When cubic NiPt (No. 221) is calculated with MEAM (force field), the volume is 12.8 Å^3/atom.
When cubic LaAg2In (No. 225) is calculated with vdW-DF-C09, the density of electronic states g(E) within roughly 0.2 eV on either side of the Fermi level is 0.393 states/eV per atom and the Fermi-surface average of vF is 6.110 10⁵ m/s.
We ran DFT (LDA) on monoclinic Fe2CoCu (No. 10) ((001) in-plane biaxial strain of +1.2%) and found that its volume is 10.9 Å^3/atom.
When La2Y2N3F3 (Pm) (-1.6% uniaxial strain along [001]) is calculated with DFT-PBE, the unit-cell edge length a is 6.549 Å, the b is 3.751 Å, the c-axis lattice parameter is 7.030 Å, the density ρ is 5.342 g/cm3, the average nearest-neighbour interatomic distance is 2.329 Å and the min. F–1NN distance is 2.279 Å.